{"compound": "HgCdSeTe", "space_group": "No. 156", "method": "PET-OMat-S (machine-learned potential)", "lowest optical phonon at the zone centre (negative if imaginary) [cm⁻¹]": 27.72}
{"compound": "Al2AsSb", "space_group": "No. 160", "method": "DFT (PBE)", "lowest optical phonon at the zone centre (negative if imaginary) [cm⁻¹]": 60.18}
{"compound": "lanthanum silver oxysulfide", "space_group": "No. 156", "system": "(0001)-plane biaxial strain: +1.6%", "method": "DFT (PBE)", "lowest optical phonon at the zone centre (negative if imaginary) [cm⁻¹]": 23.62}
{"compound": "PbCl2-type thorium dioxide", "method": "DFT (PBEsol)", "lowest optical phonon at the zone centre (negative if imaginary) [cm⁻¹]": 60.12, "mean electronic relative permittivity": 5.499, "long-wavelength refractive index (mean over directions)": 2.345, "experiment": "ThO2 (Fm-3m): electronic permittivity = 4.3 (square of refractive index above lattice frequencies), refractive index = 2.17 (at 589 nm)"}
{"compound": "BiSbSTe2", "system": "sheet", "method": "MACE-MPA-0+D3(BJ) (machine-learned potential)", "lowest optical phonon at the zone centre (negative if imaginary) [cm⁻¹]": 39.68}
{"compound": "Al6As5Sb", "space_group": "Cm", "method": "PET-OMat-S (machine-learned potential)", "lowest optical phonon at the zone centre (negative if imaginary) [cm⁻¹]": 53.58}
{"compound": "cubic BaTiO3", "space_group": "Pm-3m", "system": "-0.8% biaxial strain in the (001) plane", "method": "rigid-ion Morse (force field)", "lowest optical phonon at the zone centre (negative if imaginary) [cm⁻¹]": 193.3}
{"compound": "HgCdSSe", "space_group": "No. 156", "system": "uniaxially strained by -0.8% along [0001]", "method": "MACE-MPA-0 (machine-learned potential)", "lowest optical phonon at the zone centre (negative if imaginary) [cm⁻¹]": 28.46}
{"compound": "Li3LaPSb", "space_group": "P3m1", "system": "on the lattice of Li3LaPAs", "method": "DFT (PBE)", "lowest optical phonon at the zone centre (negative if imaginary) [cm⁻¹]": 103.9}
{"compound": "CuPt-ordered GaInSb2", "system": "(0001)-plane biaxial strain: -1.6%", "method": "DFT (PBE)", "lowest optical phonon at the zone centre (negative if imaginary) [cm⁻¹]": 35.40}
{"compound": "LiCaGaAs2", "space_group": "P3m1", "system": "-3.6% biaxial strain in the (0001) plane, other dimensions held", "method": "PBE+D3", "lowest optical phonon at the zone centre (negative if imaginary) [cm⁻¹]": 87.67}
{"compound": "R8 silicon", "space_group": "No. 148", "system": "uniaxially strained by +1% along [0001]", "method": "SCC-DFTB (tight binding)", "lowest optical phonon at the zone centre (negative if imaginary) [cm⁻¹]": 132.8}